First-principles data

We ran DFT (r2SCAN) on Ni$_3$Cu$_2$Zn$_4$ (C2/m, no. 12) (remark: metallic, and in good metals electrons carry most of the heat) and found that its ratio of bulk to shear moduli (K/G) is 3.09, its P-wave velocity V$_P$ is 5.07 km/s, its v$_t$ is 2.41 km/s, its Debye-averaged speed of sound is 2.71 km/s, its T$_D$ is 355 K and its κ$_{min}$ is 1.1 W m⁻¹ K⁻¹.

We ran DFT (r2SCAN) on SrNi$_6$Ga$_4$ (P$\bar{6}$m2, no. 187) (remark: metallic, and in good metals electrons carry most of the heat) and found that its ratio of bulk to shear moduli (K/G) is 2.69, its P-wave velocity V$_P$ is 5.03 km/s, its v$_t$ is 2.51 km/s, its Debye-averaged speed of sound is 2.81 km/s, its T$_D$ is 347 K and its κ$_{min}$ is 0.96 W m⁻¹ K⁻¹.

We ran r2SCAN+rVV10 on TaTeS (P2$_1$/m, no. 11) (remark: metallic, and in good metals electrons carry most of the heat) and found that its ratio of bulk to shear moduli (K/G) is 1.87, its P-wave velocity V$_P$ is 2.95 km/s, its v$_t$ is 1.65 km/s, its Debye-averaged speed of sound is 1.83 km/s, its T$_D$ is 191 K and its κ$_{min}$ is 0.43 W m⁻¹ K⁻¹.

When Ti$_4$Co$_3$Zn (Pmmm, no. 47) is calculated with DFT (r2SCAN) (remark: metallic, and in good metals electrons carry most of the heat), the ratio of bulk to shear moduli (K/G) is 1.90, the P-wave velocity V$_P$ is 6.22 km/s, the v$_t$ is 3.46 km/s, the Debye-averaged speed of sound is 3.85 km/s, the T$_D$ is 478 K and the κ$_{min}$ is 1.3 W m⁻¹ K⁻¹.